| Formula | Symmetry | System | Method | Result |
|---|---|---|---|---|
| monoclinic Pb2ZrSnO6 | Cm, monoclinic | - | r2SCAN | a-axis lattice constant 8.300 Å; cell parameter along the b axis 8.229 Å; c-axis lattice parameter 4.172 Å; ρ 8.397 g cm⁻³; avg. NN distance rNN 2.108 Å; conventional unit-cell parameter β 90.85 deg |
| orthorhombic CoAgGe2 | Pmn2_1, orthorhombic | at a pressure of 4.5 GPa | PBEsol | a-axis lattice constant 3.344 Å; cell parameter along the b axis 5.741 Å; c-axis lattice parameter 6.110 Å; ρ 8.836 g cm⁻³; avg. NN distance rNN 2.387 Å; minimum first-shell distance around Ag 2.430 Å |
| Ga2SeS | R3m | - | r²SCAN+D3(BJ) | a-axis lattice constant 3.667 Å; c-axis lattice parameter 23.63 Å; ρ 4.534 g cm⁻³; avg. NN distance rNN 2.392 Å |
| monoclinic Zr3Si3N8 | C2, monoclinic | - | r2SCAN | a-axis lattice constant 9.319 Å; cell parameter along the b axis 7.371 Å; c-axis lattice parameter 6.676 Å; ρ 4.687 g cm⁻³; avg. NN distance rNN 1.798 Å; conventional unit-cell parameter β 133.4 deg |